Calculated properties

formula & symmetry & case & method & remark & log10 of the solubility in O atoms per host atom (100 °C) & log10 of the solubility in O atoms per host atom (400 °C) & log10 of the solubility in O atoms per host atom (800 °C) \\
\hline
titanium aluminum nitride (Ti₂AlN) & P6₃/mmc & Oᵢ center, under 1 bar of O2, if no compound forms & PBEsol on rescaled r2SCAN geometries & not checked against measurements; beyond the dilute limit, so only a formal value & 43.2 & 21.6 & 11.6 \\